Calculated properties

According to r²SCAN, orthorhombic neptunium has a DOS at E$_F$ of 1.97 per eV per atom. According to r²SCAN, ErCuGe [#186] has a DOS at E$_F$ of 0.12 per eV per atom. According to r²SCAN, La$_6$Rh$_3$Te [#11] has a DOS at E$_F$ of 0.68 per eV per atom. According to r²SCAN, Ti2NbFe9 [R-3m] has a DOS at E$_F$ of 0.56 per eV per atom. According to r²SCAN, PbBi2O6 [P42/mnm] has a DOS at E$_F$ of 0.30 per eV per atom. According to r²SCAN, Ni$_3$RhGe$_2$ [#26] has a DOS at E$_F$ of 0.31 per eV per atom. According to r²SCAN, CaMg$_2$Ag$_2$ [#139] has a DOS at E$_F$ of 0.46 per eV per atom. According to r²SCAN, La3Co3Sb [P21/m] has a DOS at E$_F$ of 0.66 per eV per atom.